Computed values

With r2SCAN+rVV10, we obtain for a neutral Se vacancy in Mn2SeTe (Cm) (32-atom cell) a net spin moment of the cell of 0.000 μB and a largest spin moment on one atom of 4.403 μB.

Calculations on a neutral Nb vacancy in TaNbO5 (Pm) (28-atom cell) with SCAN (remark: doubtful: the moment doesn't fit the electron count, so bands are partly filled on this k-mesh) yield a net spin moment of the cell of 0.846 μB and a largest spin moment on one atom of 0.448 μB.